Task: estimate the HSE06 result for the (100) surface of InGaNSb (space group Pmn21) (5.7 Å film).
Answer: theoretical band gap 1.2 eV

Q: What does HSE06 give for the (11-20) surface of Bi2SbTe (space group R-3m) (6.9 Å film)?
A: The theoretical band gap is 0.0 eV.

Task: estimate the HSE12s result for the (101) CaCu₄Zn₂ surface (space group I4/mmm) (film thickness 3.9 Å).
Answer: theoretical band gap 0.0 eV

Task: estimate the HSE06 result for the (10-11) surface of HgBi2 (space group P-3m1) (9.4 Å film).
Answer: theoretical band gap 0.0 eV

Task: estimate the GW (G0W0 from HSE06) result for ordered LaSe₀.₅S₁.₅ (space group Imm2).
Answer: theoretical band gap 2.9 eV

Q: What does HSE06 give for the (10-11) BaBiBrCa surface (space group R-3m) (film thickness 13.5 Å)?
A: The theoretical band gap is 2.1 eV.

Q: What does HSE12s give for the (10-11) Rh₂Sn₄Zn surface (space group R-3m) (film thickness 3.7 Å)?
A: The theoretical band gap is 0.0 eV.

Task: estimate the OFR2 result for Al₂MoTi (space group Imm2).
Answer: theoretical band gap 0.0 eV

Task: estimate the r²SCAN+SOC result for the (10-10) CMo₂Pt surface (space group P-3m1) (film thickness 5.0 Å).
Answer: theoretical band gap 0.0 eV

Task: estimate the HSE12s result for Pd6SnTe2 (space group I4mm).
Answer: theoretical band gap 0.0 eV

Q: What does HSE06 give for the (10-10) PtSc₆Se₂ surface (space group P-62m) (film thickness 6.5 Å)?
A: The theoretical band gap is 0.0 eV.

Q: What does PBEsol give for the (100) BiCaLi surface (space group Pnma) (film thickness 7.7 Å)?
A: The theoretical band gap is 0.5 eV.

Task: estimate the PBEsol+DMFT result for the (101) Al₃Co₂Zn surface (space group P4/mmm) (film thickness 8.2 Å).
Answer: theoretical band gap 0.0 eV

Task: estimate the HSE06 result for a (010) film of LaIrAl (about 8 Å thick (on the ordered crystal's own axes), with Ga for the outermost Al).
Answer: theoretical band gap 0.0 eV

Task: estimate the PBEsol result for BaIrP₂Rh (space group I-4m2).
Answer: theoretical band gap 0.0 eV

Task: estimate the PBEsol result for the (110) CuTa₅W₄ surface (space group P4/mmm) (film thickness 4.5 Å).
Answer: theoretical band gap 0.0 eV

Q: What does r²SCAN+SOC give for the (100) ordered Ge₀.₅Si₀.₅C surface (space group Ama2) (film thickness 10.6 Å) (remark: doubtful: the cells may differ in a second way, such as a distortion that only some of them made, so their differences needn't come from the stated change)?
A: The theoretical band gap is 0.0 eV.

Task: estimate the WC result for the (100) Pd₂Pt₈Rh surface (space group C2/m) (film thickness 20.3 Å).
Answer: theoretical band gap 0.0 eV

Task: estimate the HSE12s result for the (010) Ca₃Si₄Zn₂ surface (space group C2/m) (film thickness 4.1 Å).
Answer: theoretical band gap 0.0 eV

Q: What does PBEsol+D3 give for the (100) Al₂InSb₃ surface (space group C2) (film thickness 6.7 Å)?
A: The theoretical band gap is 0.2 eV.

Q: What does HSE06 give for NaCl-type zinc monoselenide?
A: The theoretical band gap is 0.0 eV.
When ZnSe (F-43m) is measured, the band gap is 2.8 eV (bulk).

Task: estimate the M06-SX result for In5GaAsPSb4 (space group Cm).
Answer: theoretical band gap 0.2 eV

Task: estimate the HSE12 result for ordered GaAs₀.₇₅Sb₀.₂₅ (space group Pm).
Answer: theoretical band gap 0.8 eV
In experiments on GaAs0.75Sb0.25 (alloy, F-43m), the band gap is 1.08 eV (film, 300 K, photoemission).

Q: What does MS1 give for Mn₄NbTi (space group P-3m1)?
A: The theoretical band gap is 0.0 eV.